Co2AgCu4 (C2/m)
functional: PET-OMat-S (machine-learned potential)
bulk modulus: 140 GPa

WSBr (No. 216), (001)-oriented surface, 10.1 Å film
functional: PW91
electron affinity: 4.0 eV

CaPtGa (Pnma), (010) surface, 8.8 Å film
functional: DFT-PBEsol
surface energy: 1.1 J/m²

Ge4S2SeTe (No. 8), 2D form, 1 layer
functional: DFT (LDA)
remark: doubtful
electron affinity: 4.1 eV

Ti4Si3Ge (No. 10)
functional: DFT-PBEsol
density of states within about 0.4 eV of the Fermi level: 0.586 states/eV per atom

MoSi2-type TaNi2, (001)-oriented surface, 11.7 Å film
functional: DFT-PBEsol
work function: 5.2 eV

CoNiAl2 (No. 123), (110)-oriented surface, 8.2 Å film
functional: DFT-PBE
density of states within about 0.2 eV of the Fermi level: 0.541 states/eV per atom
spin polarisation near the Fermi level: 8.40 %
largest spin moment on one atom: 0.360 μB

ZrCoBi (No. 216), (110)-oriented surface, 4.4 Å film
functional: DFT-PBEsol
remark: doubtful: it includes the strain energy of another functional's geometry
surface energy: 1.5 J/m²

GaAl (No. 39)
functional: DFT-PBE
volume: 20 Å³ per atom

Mo2SSe3 (No. 31), 2D form, 2 layers
functional: PBE+D3(BJ)
mean distance to the nearest neighbour: 2.464 Å
height between the outermost atoms: 9.726 Å
mean spacing of the layers: 6.323 Å

Hf2ZrCN2 (P3m1), neutral Hf vacancy (next to 3 C and 3 N), 24-atom cell, from the pure elements
functional: DFT-r2SCAN
defect formation energy: 4.5 eV

MgCoO2 (Pmn21), neutral Co vacancy, 32-atom cell, from the pure elements
functional: DFT-PBE
remark: not the ground state; doubtful
defect formation energy: 0.4 eV

vacancy-ordered double perovskite Cs2PtBr6 (Fm-3m)
functional: DFT-PBE
energy of formation: -1.2 eV per atom

Sc3TiN4 (No. 221)
functional: rSCAN
remark: doubtful: it includes the strain energy of another functional's geometry
energy of mixing from ScN and TiN in the Fm-3m structure: 21.17 meV/atom

SnO (tin monoxide) (No. 62), 2D form, 1 layer
functional: DFT (LDA)
ionization potential: 5.6 eV
observed: SnO (P4/nmm): ionisation energy 4.65 eV (film, p-type, measured in air, photoelectron spectroscopy in air)

KCaCO3F (P-6m2), neutral O vacancy, 28-atom cell, from the pure elements
functional: SevenNet-l3i5+D3(BJ) (machine-learned potential)
defect formation energy: 4.5 eV

FePtSi4 (R-3m)
functional: PET-OMat-S (machine-learned potential)
shear modulus (Hill average): 45.97 GPa
Young's modulus (Hill average): 125.3 GPa
elastic constant C11: 203.1 GPa
elastic constant C12: 121.5 GPa
elastic constant C13: 123.1 GPa
elastic constant C33: 239.1 GPa

LiInO2 (R-3m), (11-20) surface, 6.4 Å film
functional: DFT-PBEsol
surface energy: 1.4 J/m²

SnPt3S2Se6 (No. 10), 2D form, 1 layer
functional: PET-OMat-S (machine-learned potential)
remark: doubtful: it includes the strain energy of another functional's geometry
energy of formation: -0.4 eV per atom

InGaNSb (R3m), (11-20) surface, 3.9 Å film
functional: DFT-r2SCAN
electron affinity: 3.5 eV

full-Heusler FeCo2Ge, (110)-oriented surface, 4.0 Å film
functional: DFT-PBEsol
net moment: 1.3 μB per atom

HfZr3O8 (No. 121)
functional: DFT-PBEsol
energy of formation: -3.5 eV per atom

Cu2GaBSe4 (I-4), (100) surface, 13.3 Å film
functional: MACE-MPA-0 (machine-learned potential)
surface energy: 0.7 J/m²

β-strontium disilicide (No. 141), (110)-oriented surface, 7.8 Å film
functional: DFT-PBEsol
surface energy: 0.8 J/m²